compound & space group & case & method & remark & result \\
\hline
rhombohedral Ca$_2$AuO$_2$Br & R$\bar{3}$m & -4.5% (0001) biaxial strain, out-of-plane dimension fixed & r2SCAN meta-GGA & - & lowest Γ-point phonon frequency excluding acoustic modes (imaginary reported as negative) 80.12 cm-1; mean high-frequency relative permittivity 4.319; directionally averaged long-wavelength refractive index 2.078; refractive index difference n$_e$ − n$_o$ -0.092 \\
orthorhombic Ca$_6$NiPd$_2$In$_3$ & Cmmm & - & PET-OMat-S (machine-learned potential) & doubtful: it relaxed to a cell whose proportions differ from the given one's by over 8% & ΔH$_f$ -0.4 eV/atom \\
orthorhombic Mn$_2$RhB$_2$ & Cmmm & - & PBEsol+SOC & - & average DOS within approximately ±0.2 eV of the Fermi level 0.675 states/eV per atom; largest on-site spin moment 2.542 μ_B; highest atom-resolved orbital moment m$_L$ in absolute value 0.032 μ_B \\
CsCl-type RhAl & - & biaxially strained by -2% in the (110) plane & CHGNet 0.3.0 (machine-learned potential) & - & V/N 13 Å³/atom \\
Ca2SeF2 & P-3m1 & - & r2SCAN meta-GGA & - & static dielectric constant 9 \\
orthorhombic CsLu$_2$F$_7$ & Cmmm & - & optB88-vdW & - & electron band mass 0.67 m₀ \\
tetragonal HfV$_2$In$_4$ & I4/mmm & - & PET-OMAD-S (machine-learned potential) & without LO-TO splitting & highest Γ-point phonon frequency 258 cm-1 \\
hexagonal PbHOBr & P6$_3$mc & - & HSEsol+SOC & without LO-TO splitting & highest Γ-point phonon frequency 3735 cm-1 \\
tetragonal ZrNbAs & I4/mmm & - & r2SCAN+SOC & - & calculated bandgap energy 0.0 eV \\
hexagonal NbRu$_5$ & P$\bar{6}$2m & - & OFR2 & - & V/N 14 Å³/atom \\
B2 CoTi & Pm$\bar{3}$m & - & r2SCAN meta-GGA & - & average DOS within approximately ±0.4 eV of the Fermi level 0.641 states/eV per atom; degree of spin polarisation around E$_F$ 64.64 %; highest Gamma-point phonon wavenumber of the calculated cell 280.4 cm-1; largest on-site spin moment 1.389 μ_B \\
hexagonal NaTaO$_2$ & P6$_3$/mmc & - & DFT-LDA & - & elastic Debye temperature θ$_D$ 545.6 K \\